V2WCr in Fm-3m by r2SCAN -> theoretical density 10.25 g/cm^3, energy above the lowest-energy combination of other phases 65 meV/atom, cohesive energy of the solid 5.18 eV atom⁻¹, total density of states (TDOS) at E_F 0.70 per eV per atom
AlMg2AgTe4 in I-42m, #121 by HSE06 -> theoretical electronic band gap 2.68 eV
MoCa3O6 in R3, #146 by the study of doping limits (r2SCAN, against HSE06's band edges) -> p-type doping limit relative to the valence band maximum 1.81 eV, upper limit of the Fermi level under n-type doping, measured down from the CBM -0.05 eV
W7Ti8Tl8SeO40F8 in C2, #5 by r2SCANh -> total magnetic moment per atom 0.00 Bohr magnetons per atom
CuSmO2 in R-3m, #166 by HSE06 (remark: 4f levels left out) -> theoretical minimum vertical gap between the valence and conduction bands 3.89 eV, theoretical band gap including spin-orbit coupling 3.73 eV
MnZnS2 in P3m1, #156 by r2SCAN+rVV10 -> flatness of the equilibrium crystal shape 1, Wulff area fraction of the main facet family 31 %, mean specific surface energy of the Wulff polyhedron 0.78 J/m2
BiScS3 in R3c by HSE06 -> theoretical minimum vertical gap between the valence and conduction bands 2.46 eV, theoretical band gap including spin-orbit coupling 1.63 eV
BiAg3Se4 in C2/m, #12 by r2SCANh -> atomic volume 23.3 Å³/atom
W7VSe16 in P-6m2, #187 by r2SCAN+rVV10 -> theoretical electronic band gap 0.00 eV
AgHg2InS4 in Cm by HSE06+D3 -> theoretical minimum vertical gap between the valence and conduction bands 0.74 eV, theoretical band gap including spin-orbit coupling 0.73 eV, theoretical density 6.41 g/cm^3, energy above the lowest-energy combination of other phases 29 meV/atom
AlInMnSe4 in I-4, #82 by r2SCAN -> atomic volume 27.1 Å³/atom
Ti2Au in I4/mmm by r2SCAN -> enthalpy of formation -0.37 eV atom⁻¹
Zn4SeS3 in R3m, #160 by a calculation of effective masses (r2SCAN on HSE06's structure, without spin-orbit coupling) -> separation ΔE between the top valence band and the next lower band at the hole band edge 0.00 eV
Cr2F5 in C2/c by r2SCAN+U -> bulk modulus B_0 48 GPa
Mo3Mn2MgO12 in P2/c, #13 by r2SCAN+U -> enthalpy of formation -2.18 eV atom⁻¹
Ir2Y4Cl in R-3m, #166 by r2SCAN+D4 -> theoretical electronic band gap 0.00 eV
AlCuSc2 in P4/mmm, #123 by r2SCAN+rVV10 -> atomic volume 18.1 Å³/atom
SnCu2Cs2Te4 in Ibam, #72 by r2SCAN+rVV10 -> theoretical minimum vertical gap between the valence and conduction bands 0.75 eV
AlInZnSe4 in I-4, #82 by r2SCAN -> bulk modulus B_0 39 GPa
PdHf4C3 in R-3m, #166 by r2SCAN -> bulk modulus B_0 201 GPa
Sc2YAsTe3 in P2_1/m, #11 by r2SCAN+rVV10 -> theoretical electronic band gap 0.00 eV
Ca2RuGe2 in C2/m, neutral Ru vacancy, Ru-rich by r2SCAN -> defect formation energy 0.97 eV
TiTbP in P4/nmm, #129, H interstitial (H(i)) by r2SCAN (remark: 4f moments left out) -> binding energy of an extra hydrogen atom to the host lattice 0.97 eV, ΔV_rel(H_i) 2.8 Å3, change in total magnetization of the cell upon insertion of one H atom -0.71 μB
PtScP(11-22) surface in P-6m2, #187 by r2SCAN -> surface energy per unit area 1.25 J/m2